formula	space group	case	functional	remark	photon energy at which the absorption coefficient reaches 1 μm⁻¹ [eV]
Ca3Al2TiSi3O13F2	P-1	-	r2SCAN with independent particles and HSE06's gap, where absorption reaches 1 per μm	-	4.98
Ca$_2$FeOsO$_6$	P2$_1$/c, No. 14	gap: own, wavelength: 589, thickness: 50	r2SCAN with independent particles and r2SCANh's gap, where absorption reaches 1 per μm	-	2.27
K$_3$As$_4$OBr$_2$Cl$_4$F$_7$	P1, No. 1	gap: HSE06, wavelength: 589, thickness: 500	r2SCAN with independent particles and HSE06's gap, where absorption reaches 1 per μm	-	4.95
YZr$_9$O$_{20}$	P1, No. 1	-	an independent-particle absorption spectrum (r2SCAN, shifted to HSE06's gap)	by direct transitions alone, 0.04 eV above the indirect gap	2.23